When orthorhombic Hf3NiRh2InAl2 (space group #38) is calculated with r2SCAN, the field gradient Vzz (Ni) is 3.76 ×10²¹ V/m², the field gradient's asymmetry (Ni) is 0.12, the quadrupole coupling size (Ni) is 14.7 MHz, the highest NQR line (Ni) is 7.38 MHz, the field gradient Vzz (Rh) is 16.0 ×10²¹ V/m² and the field gradient's asymmetry (Rh) is 0.39.

We ran r2SCAN on monoclinic ordered Mg2In0.5Ga0.5 (space group #12) and found that its field gradient Vzz (In) is 6.89 ×10²¹ V/m², its field gradient's asymmetry (In) is 0.25, its quadrupole coupling size (In) is 129 MHz, its highest NQR line (In) is 21.3 MHz, its field gradient Vzz (Ga) is 3.67 ×10²¹ V/m² and its field gradient's asymmetry (Ga) is 0.97.

We ran r2SCAN on tetragonal SrIr4In6 (space group #121) and found that its field gradient Vzz (Sr) is 8.63 ×10²¹ V/m², its field gradient's asymmetry (Sr) is 0.00, its quadrupole coupling size (Sr) is 63.7 MHz and its highest NQR line (Sr) is 10.6 MHz.

When hexagonal SrMg2Pt3 (space group #191) is calculated with r2SCAN, the field gradient Vzz (Mg) is -2.56 ×10²¹ V/m², the field gradient's asymmetry (Mg) is 0.00, the quadrupole coupling size (Mg) is 12.3 MHz and the highest NQR line (Mg) is 3.70 MHz.

We ran r2SCAN on monoclinic La2C2Bi (space group #15) and found that its field gradient Vzz (La) is -8.98 ×10²¹ V/m², its field gradient's asymmetry (La) is 0.40, its quadrupole coupling size (La) is 44.7 MHz, its highest NQR line (La) is 9.42 MHz, its field gradient Vzz (C) is -6.36 ×10²¹ V/m² and its field gradient's asymmetry (C) is 0.20.

We ran r2SCAN+rVV10 on triclinic C24H14F12N4O8Rh2 (space group #2) and found that its field gradient Vzz (Rh) is -13.4 ×10²¹ V/m² and its field gradient's asymmetry (Rh) is 0.35.

We ran r2SCAN on monoclinic Ce5AcN6 (space group #12) and found that its field gradient Vzz (Ac) is 3.47 ×10²¹ V/m² and its field gradient's asymmetry (Ac) is 0.79.

We ran r2SCAN on tetragonal MgRhPd2B (space group #123) and found that its field gradient Vzz (Pd) is 4.09 ×10²¹ V/m², its field gradient's asymmetry (Pd) is 0.47, its quadrupole coupling size (Pd) is 65.2 MHz, its highest NQR line (Pd) is 18.8 MHz, its field gradient Vzz (B) is -0.38 ×10²¹ V/m² and its field gradient's asymmetry (B) is 0.00.

We ran r2SCAN on trigonal LiAgGeF6 (space group #163) and found that its field gradient Vzz (Li) is 0.00 ×10²¹ V/m², its field gradient Vzz (Ag) is -2.58 ×10²¹ V/m², its field gradient's asymmetry (Ag) is 0.00, its field gradient Vzz (Ge) is 0.69 ×10²¹ V/m², its field gradient's asymmetry (Ge) is 0.00 and its quadrupole coupling size (Ge) is 3.29 MHz.

When tetragonal Ta2MoRh (space group #123) is calculated with r2SCAN, the field gradient Vzz (Ta) is 3.70 ×10²¹ V/m², the field gradient's asymmetry (Ta) is 0.00, the quadrupole coupling size (Ta) is 284 MHz, the highest NQR line (Ta) is 60.8 MHz, the field gradient Vzz (Mo) is 5.84 ×10²¹ V/m² and the field gradient's asymmetry (Mo) is 0.00.

When tetragonal Sr2MnPd3Ge4 (space group #115) is calculated with r2SCAN, the field gradient Vzz (Sr) is 1.61 ×10²¹ V/m², the field gradient's asymmetry (Sr) is 0.05, the quadrupole coupling size (Sr) is 11.9 MHz, the highest NQR line (Sr) is 1.98 MHz, the field gradient Vzz (Mn) is 1.99 ×10²¹ V/m² and the field gradient's asymmetry (Mn) is 0.00.

We ran r2SCAN on Ba3Ru2O7 (space group I4/mmm) and found that its field gradient Vzz (Ru) is -2.36 ×10²¹ V/m², its field gradient's asymmetry (Ru) is 0.00, its quadrupole coupling size (Ru) is 26.3 MHz and its highest NQR line (Ru) is 7.88 MHz.

We ran r2SCAN on orthorhombic Ti2Nb3Ge3 (space group #63) and found that its field gradient Vzz (Ti) is -2.65 ×10²¹ V/m², its field gradient's asymmetry (Ti) is 0.67, its quadrupole coupling size (Ti) is 15.8 MHz and its highest NQR line (Ti) is 3.23 MHz.

We ran r2SCAN on triclinic RaAlSi5O2N7 (space group #1) and found that its field gradient Vzz (Ra) is -11.7 ×10²¹ V/m², its field gradient's asymmetry (Ra) is 0.17, its field gradient Vzz (Al) is 0.51 ×10²¹ V/m², its field gradient's asymmetry (Al) is 0.94, its quadrupole coupling size (Al) is 1.81 MHz and its highest NQR line (Al) is 0.483 MHz.

We ran r2SCAN on tetragonal Y4ZnS3 (space group #139) and found that its field gradient Vzz (Zn) is 1.65 ×10²¹ V/m², its field gradient's asymmetry (Zn) is 0.00, its quadrupole coupling size (Zn) is 4.86 MHz and its highest NQR line (Zn) is 1.46 MHz.

When tetragonal MoCr2PtN (space group #123) is calculated with r2SCAN, the field gradient Vzz (Mo) is -14.8 ×10²¹ V/m², the field gradient's asymmetry (Mo) is 0.00, the quadrupole coupling size (Mo) is 7.89 MHz, the highest NQR line (Mo) is 2.37 MHz, the field gradient Vzz (Cr) is -3.52 ×10²¹ V/m² and the field gradient's asymmetry (Cr) is 0.48.